compound & symmetry & system & method & result \\
\hline
CaMg$_{2}$S$_{3}$ & P$\bar{3}$m1 & H in an interstitial position (H$_\text{i}$) & r2SCAN+rVV10, against HSE06's band edges & interstitial hydrogen's donor level below the conduction-band bottom 1.60 eV; defect's acceptor level, above the valence-band top 2.26 eV; defect's deepest level, from the nearer band edge 1.60 eV \\
TaV$_{2}$SbO$_{10}$ & P2$_{1}$/c & H in an interstitial position (H$_\text{i}$) & r2SCAN+rVV10, against HSE06's band edges & interstitial hydrogen's donor level below the conduction-band bottom 1.00 eV; defect's deepest level, from the nearer band edge 1.00 eV \\
MgZn$_{2}$S$_{3}$ & Cmc2$_{1}$ & H in an interstitial position (H$_\text{i}$) & r2SCAN+rVV10, against HSE06's band edges & interstitial hydrogen's donor level below the conduction-band bottom 1.65 eV; defect's acceptor level, above the valence-band top 2.23 eV; defect's deepest level, from the nearer band edge 1.65 eV \\
Ba$_{5}$Te$_{2}$O$_{11}$ & C2/m & H in an interstitial position (H$_\text{i}$) & r2SCAN+rVV10, against HSE06's band edges & interstitial hydrogen's donor level below the conduction-band bottom 1.45 eV; defect's acceptor level, above the valence-band top 2.71 eV; defect's deepest level, from the nearer band edge 1.45 eV \\